First-principles data

| formula | symmetry | system | theory | remark | result | expt. |
|---|---|---|---|---|---|---|
| amorphous HfO$_2$ with 6.7 OH/nm² | - | reaction [C5HF6O2]* + HfCp(NMe2)3 → NMe2* + [C5HF6O2]Hf(C5H5)(NMe2)2* (HfCp(NMe2)3 = (cyclopentadienyl)tris(dimethylamido)hafnium) at a full inhibitor layer of hexafluoroacetylacetone (enol) (bound by Hhfac + OH* → C5HO2F6* + H2O; 2.5 per nm²), less one molecule per cell,, 1.19 nm² supercell | rev-vdW-DF2//r²SCAN+rVV10 | not checked against measurements; one patch of a glass that a learned potential made; the reference layer relaxed to a lower form | ΔE$_{rxn}$ (separated reactants → adsorbed products) 0.03 eV | - |
| amorphous InGaZnO4 of low density (4.75 g/cm³) | - | Zn atom (bonded to 4 O; 3.07 Å from the defect) at an O vacancy holding two H (charge 0; as two H on metals; the missing O was bonded to 1 In, 1 Ga and 1 Zn; nearest metals Ga at 2.0 Å, Zn at 2.2 Å, In at 2.2 Å, Ga at 3.0 Å and Zn at 3.7 Å) | DFT-r2SCAN | not checked against measurements; a learned potential made the glass; with the core hole its sign may differ | Zn 1s binding energy shift in the initial-state approximation, relative to the Zn mean in the pristine film 0.06 eV; initial-state contribution to the Zn 1s binding energy shift, referenced to the same atom with no defect present 0.00 eV | - |
| adsorbed Ta(HBr)(NH$_2$)Br species on the N-terminated (10-11) facet of ε-phase TaN | - | - | r²SCAN+rVV10//rev-vdW-DF2 | the same calculation in rev-vdW-DF2 missed its lab check | formation energy referenced to solid Ta and gas-phase HBr, NH$_3$ and H$_2$ -4.02 eV | - |
| wurtzite BeO | P63mc | Li on Be's site, charge -1, no free-carrier scattering, 1e20 defects/cm³ | PBEsol (partly with r²SCAN force constants) + T-matrix and Boltzmann transport | the same calculation in r2SCAN missed its lab check on dopants that give free carriers; the defect's scattering is probably a little low | mean phonon-defect scattering rate at 3 THz (force-constant perturbation only) 0.33 ns⁻¹; mean phonon-defect scattering rate at 4 THz (force-constant perturbation only) 1.2 ns⁻¹; mean phonon-defect scattering rate at 6 THz (force-constant perturbation only) 8.9 ns⁻¹; mean phonon-defect scattering rate at 8 THz (force-constant perturbation only) 62 ns⁻¹; mean phonon-defect scattering rate at 12 THz (force-constant perturbation only) 66 ns⁻¹; mean phonon-defect scattering rate at 16 THz (force-constant perturbation only) 65 ns⁻¹ | - |
| tetragonal CuAl$_2$ | I4/mcm | unsupported 1.98-nm-thick nanosheet with (110) faces, made, conduction along [001] at 300 K, partitioned by atomic-sphere projection weights, slab of 19 atomic layers cleaved to leave Al 0.77 Å above the underlying Cu plane on each face | DFT-r2SCAN | - | G$_{layer}$/G$_{total}$ (ballistic, layer 1 from the top, Al) 2.2 %; G$_{layer}$/G$_{total}$ (ballistic, layer 2 from the top, Cu) 11.7 %; G$_{layer}$/G$_{total}$ (ballistic, layer 3 from the top, Al) 2.4 %; G$_{layer}$/G$_{total}$ (ballistic, layer 4 from the top, Al) 4.5 %; G$_{layer}$/G$_{total}$ (ballistic, layer 5 from the top, Al) 2.7 %; G$_{layer}$/G$_{total}$ (ballistic, layer 6 from the top, Cu) 11.6 % | - |
| single Mo adatom on fcc Co(100) | - | - | RPBE | - | distance to the closest Co atom at the energetically most favorable site 2.32 Å; z$_{ad}$ − z$_{top}$(clean) at the lowest-energy site 1.49 Å; net atomic charge from Bader analysis at the most stable site 0.32 e; size of the adatom's Hirshfeld spin moment at its lowest-energy binding site 0.98 μ_B | - |
| gaseous IF7⁺ | - | doublet, in loosely held pieces, cation of: iodine heptafluoride | ωB97X-D3(BJ) | - | zero-point energy correction 0.466 eV; minimum harmonic frequency ω$_{min}$ 44 cm^-1; highest harmonic frequency ω$_{max}$ 814 cm^-1 | - |
| antipolar Pbca HfO$_2$ co-doped with 6.25% Al and 6.25% Sc on the cation sublattice and charge-compensated by 3.12% vacancies on the O sublattice | - | stress-free, Hf$_{28}$Al$_2$Sc$_2$O$_{62}$ SQS supercell, one configuration | r²SCAN+rVV10 | not checked against measurements | energy difference from the polar Pca2_1 phase, E − E(Pca2_1) -8.3 meV per formula unit | - |
| one Ir atom on free-standing monolayer h-BN with a single B vacancy, at 2% biaxial tension | - | where it lands, in a periodic sheet of 71 atoms | r²SCAN+rVV10 | - | E$_{HOMO}$ vs. vacuum level on the side with the atom -5.04 eV; E$_{LUMO}$ − E$_{vac}$ (atom side) -2.70 eV | - |
| gaseous SiBr(NMe2)2 | - | name: bromobis(dimethylamido)silicon | ωB97M-V//ωB97X-D3(BJ) | - | Si 3p AO contribution to the ionized MO (vertical ionization) 34 %; N 2p AO contribution to the ionized MO (vertical ionization) 20 %; Si 3s AO contribution to the ionized MO (vertical ionization) 20 %; Br 4p AO contribution to the ionized MO (vertical ionization) 14 %; root-mean-square orbital radius r$_{rms}$ of the electron removed by vertical ionization 2.0 Å | - |
| aqueous conversion of [WF6(H2O)] (capped trigonal prismatic, singlet) to [WF6] (octahedral, singlet) | - | water gained or lost referenced to the liquid | PBE0-D3(BJ)/SMD//B3LYP-D4 with no outer waters | not checked against measurements | Gibbs energy change under standard-state conditions at 25 °C -10.2 kJ/mol | - |
| epitaxial Al$_{0.25}$Ga$_{0.75}$N constrained to the in-plane lattice of its GaN(0001) substrate | - | N atom (bonded to 1 Al at 1.91 Å and 3 Ga at 1.95 to 1.96 Å; 3.9 Å from the defect's centre; 3.5 Å into the Al0.25Ga0.75N from the interface at the Ga face (0001) of GaN) at interstitial H (charge -1; 2.3 Å into the Al0.25Ga0.75N from the interface at the Ga face (0001) of GaN) in a stack | PBEsol ΔSCF on HSE06 geometries | atoms' shifts narrowly missed their lab check; one small model of the interface; the alloy is an ordered stand-in; includes this model's interface dipole | E$_B$(N 1s) − ⟨E$_B$⟩(N 1s inside defect-free GaN) -0.35 eV; initial-state (IS) core-level shift ΔE$_{IS}$ of N 1s, with the mean binding energy inside the defect-free GaN taken as zero -0.47 eV; total N 1s BE shift minus its initial-state part (ref. mean line inside defect-free GaN) 0.12 eV | - |
| a-Al$_2$O$_3$/a-In$_3$GaZn$_2$O$_8$ interface with a nearby oxygen vacancy | - | 0.4 angstroms inside the In$_3$GaZn$_2$O$_8$ (amorphous) from interface 1 | TASK | one site in one model; shallow levels aren't counted; a lower structure may be missing | energetically favored charge state with the Fermi level at the top of the valence band of amorphous In$_3$GaZn$_2$O$_8$ 2 e; defect charge state with the Fermi level at the conduction band edge of amorphous In$_3$GaZn$_2$O$_8$ 0.00 e | - |
| elementary step Rh(CH$_2$CHCH$_2$)$_2$* + * → Rh(CH$_2$CHCH$_2$)* + CH$_2$CHCH$_2$* on Rh(111) | - | - | harmonic transition-state theory on r²SCAN+rVV10//rev-vdW-DF2 | the same calculation in rev-vdW-DF2 missed its lab check on barriers; the slab's lower magnetic state isn't used | log10 of the forward rate constant in s⁻¹ at 200 °C 9.5; log10 of the forward rate constant in s⁻¹ at 300 °C 10.1; log10 of the forward rate constant in s⁻¹ at 400 °C 10.6; lg(k$_{rev}$/s⁻¹) at 300 °C, site-normalised, unit coverages 8.1 | - |
| α-cristobalite SiO2(101) with 4.9 single silanols per nm² | - | Si atom (in a molecule with no bond to the surface; bonded to H and 3 N) of intact adsorbed SiH(NMe2)3, coverage 0.61 per nm² | r²SCAN ΔSCF on r²SCAN+rVV10 geometries | not checked against measurements | core-level Si 2p3/2 binding-energy shift (relative to Si bonded to H and 3 N in gaseous SiH(NMe2)3) 0.07 eV; initial-state part of the Si 2p3/2 shift (relative to Si bonded to H and 3 N in gaseous SiH(NMe2)3) 0.69 eV; final-state (screening) part of the Si 2p3/2 shift (relative to Si bonded to H and 3 N in gaseous SiH(NMe2)3) -0.62 eV | - |
| Ge–O bond-breaking reaction between HF and GeH$_3$-OH with participation of H$_3$O⁺ under aqueous conditions | - | 3 additional explicit water molecules, 1 M preassociated etchant, associative pathway | LC-ωPBE-D3(BJ)/SMD//B3LYP-D4 | this method missed its lab check; rough, as its top isn't a saddle | ΔG‡ at 25 °C (maximum rise in G from the reactants or any prior minimum) 17.1 kJ/mol; log10(k$_{Eyring}$/s⁻¹) per bond at 25 °C with 1 mol/L pre-associated etchant 9.8 | - |
| Rh-for-Ta substitution in amorphous Ta$_{75}$Si$_{25}$ | - | average over sites | DFT-r2SCAN | not checked against measurements; a learned potential made the glass | formation energy of the substitutional atom, bulk Rh and Ta references -0.97 eV | - |
| polar orthorhombic (Pca21) HfO2 with Ca on 3.12% of the cation sites and compensating vacancies on 1.56% of the O sites | - | (111) film at -1% biaxial strain, one quasi-random Hf31CaO63 cell, uniform polarization reversal with oxygen crossing the cation planes, through Pbcm | HSE06 on r²SCAN+rVV10 geometries | not checked against measurements | polarization switching barrier 186.2 meV per formula unit | - |
| Rb–Ir pair (neutral atoms, isolated) | - | state: lowest found, energy reference: free atoms | scalar-relativistic ωB97M-V | not checked against measurements; lacks spin-orbit coupling, which matters here | pair potential V(r) at r = 1.1 Å 142.7 eV; pair potential V(r) at r = 1.2 Å 89.61 eV; pair potential V(r) at r = 1.3 Å 56.37 eV; pair potential V(r) at r = 1.4 Å 35.21 eV; pair potential V(r) at r = 1.5 Å 21.63 eV; pair potential V(r) at r = 1.6 Å 12.94 eV | - |
| hexagonal TaSi$_2$ | P6$_4$22 | (10-10) surface plane, outer planes as cut: Si/Ta2/Si/Si2 at depths of 0.0/0.8/1.5/2.2 Å | r²SCAN+rVV10//rev-vdW-DF2 | not checked against measurements | vacuum work function 4.5 eV | TaSi2 (P6222): work function = 4.71 eV (298 K) |
| tetragonal Mo$_3$B$_2$ | P4/mbm | - | DFT-PBEsol | - | lattice parameter a 5.9834 Å; unit-cell edge length c 3.1263 Å | a = 6.002, c = 3.146 Å (D5a, tetragonal) |
| polar orthorhombic (Pca21) Hf0.5Zr0.5O2 with Gd on 6.25% of the cation sites and Ta on 6.25% of the cation sites | - | stress-free, one quasi-random Hf14Zr14Gd2Ta2O64 cell, single domain, axis 1 the long one and 3 along the polarization as counted from fluorite | DFT-PBEsol | not checked against measurements | piezoelectric constant e$_{33}$ -1.49 C m⁻²; piezoelectric constant e$_{31}$ -1.64 C m⁻²; piezoelectric constant e$_{32}$ -1.57 C m⁻²; piezoelectric constant e$_{15}$ -0.24 C m⁻²; piezoelectric constant e$_{24}$ 0.76 C m⁻² | - |
| gaseous aluminium trichloride dimer (Al2Cl6) | - | Al atom (bonded to 4 Cl; one of 2 alike), single molecule in vacuum | r²SCAN ΔSCF on r²SCAN+rVV10 geometries | its lab check passed, but lacked some of these elements | Al 2p3/2 binding energy shift relative to Al bonded to 3 Cl in gas-phase AlCl$_3$ -0.03 eV; Al 2p3/2 XPS shift due to initial-state effects, relative to Al with 3 bonded Cl neighbors in AlCl$_3$ vapor 0.27 eV; Al 2p3/2 final-state shift (screening part only) vs. Al bonded to 3 Cl in AlCl$_3$(g) -0.30 eV | - |
| HfF$_4$(100) facet | - | reaction Hf* + F* + Hacnac(g) → Hf(acnac)* + HF(g) (acnac = 4-iminopent-2-en-2-olate) at a top Hf atom (originally bonded to 6 F), 1.52 nm² surface cell | rev-vdW-DF2//r²SCAN+rVV10 | not checked against measurements | reaction energy ΔE for taking up the ligand -0.94 eV | - |
| Ti–Cd pair (neutral atoms, isolated) | - | state: lowest found, energy reference: free atoms | scalar-relativistic r²SCAN | not checked against measurements; r2SCAN's free Ti atom has a configuration that isn't the lowest in CCSD(T) | pair potential V(r) at r = 1 Å 138.2 eV; pair potential V(r) at r = 1.1 Å 91.42 eV; pair potential V(r) at r = 1.2 Å 61.29 eV; pair potential V(r) at r = 1.3 Å 41.54 eV; pair potential V(r) at r = 1.4 Å 28.45 eV; pair potential V(r) at r = 1.5 Å 19.45 eV | - |
| freestanding (011)-oriented ZrO$_2$ thin film 8 cation layers thick, cut from the ferroelectric orthorhombic Pca2_1 phase | - | polar c axis, 38 Å² surface cell with 4 H$_2$O adsorbed per face and 1 H⁺ moved from the P+ face to the P− face | r²SCAN+rVV10 | not checked against measurements | ECN of cation layer 7 from the P+ surface 6.7; ECN of cation layer 8 from the P+ surface 6.4 | - |
| gas-phase dissociative ionization e⁻ + InH2(NHMe) → InH(NHMe) + H⁺ + 2 e⁻ | - | - | ωB97M-V//ωB97X-D3(BJ) | not checked against measurements | E$_{th}$ (thermochemical, 0 K) 16.55 eV | - |
| reaction [Sr(H$_2$O)$_9$]²⁺ + C$_2$O$_4$²⁻ ⇌ [Sr(C$_2$O$_4$)(H$_2$O)$_6$] + 3 H$_2$O in aqueous solution | - | ligand, in any protonation state: oxalate | r²SCAN-D4/SMD//B3LYP-D4 with no outer waters | the same calculation in ωB97M-V/SMD missed its lab check; the method's mean absolute error on like measurements is 8.8 log units | log10 of the stability constant at 25 °C 7.1 | - |
| otherwise H-terminated 4H-SiC(0001) with bilayer steps | - | reaction BH3(g) → BH2* + H* (dissociative adsorption; BH2 goes to the C atom and H to the Si atom) at an atom of a step's edge and the lower terrace's nearest (bare C and bare Si), 2.62 nm² surface cell | RPBE//r²SCAN+rVV10 | not checked against measurements | E$_{rxn}$ (product vs. separated reactants) -3.21 eV | - |
| amorphous 4:2:3 indium-gallium-zinc oxide | - | O atom (of a hydroxyl; neighbours In at 2.20 Å (which has 5 O), In at 2.23 Å (6 O), Zn at 2.31 Å (3 O); H at 0.981 Å; 0.98 Å from the defect) at interstitial H (charge -1; as a hydroxyl; nearest metals Zn at 2.6 Å, In at 2.6 Å, In at 2.7 Å, Ga at 2.8 Å and Ga at 3.1 Å) | DFT-r2SCAN | not checked against measurements; a learned potential made the glass; it may ionize in a larger cell; metals trap two of the electrons, and in HSE06 such forms are almost never as stable as charge +1; without the cell's charged background, about 0.2 eV higher per unit of positive charge; with the core hole its sign may differ | O 1s binding energy shift in the initial-state approximation, relative to the O mean in the pristine film 1.05 eV; initial-state contribution to the O 1s binding energy shift, referenced to the same atom with no defect present 1.14 eV | - |
| Pca2₁ ZrO$_2$ with 6.25% B on cation sites, compensated by vacancies on 1.56% of O sites | - | fully relaxed, one Zr$_{30}$B$_2$O$_{63}$ SQS, uniform shift-across (SA) switching path through Pbcm, O passing through the cation planes | r²SCAN+rVV10 | not checked against measurements | polarization switching barrier 106.0 meV per formula unit; energy difference between the reversed and initial states at fixed dopant positions 13.2 meV per formula unit; half the switched polarization along c 62.5 μC/cm2 | - |
| N DB (two Si backbonds) + H near the Si$_3$N$_4$/Si(001) interface | - | at a depth of 0.7 Å in the Si from interface 1 | DFT-HSE06 | one site in one model; a lower structure may be missing; includes a wider rearrangement of the stack; this method missed its lab check | binding energy relative to an isolated H atom with the Fermi level at the Si valence band maximum (positive = bound) 4.31 eV | - |